Simulation summary

| crystal | case | method | remark | solution energy (taking up rock-salt LuN and giving off wurtzite AlN) [eV per Lu] |
|---|---|---|---|---|
| (0001)-cut slab of B4 (wurtzite, P63mc) AlN with 7 cationic layers and vacuum on both sides | 2×2 cell, 3 OH⁻ on the positive face and 3 H⁺ on the negative face, 1 Lu substituting Al per 33 Å² cell, dopants in the middle layers | LDA on r2SCAN+rVV10 geometries | not checked against measurements | 1.912 |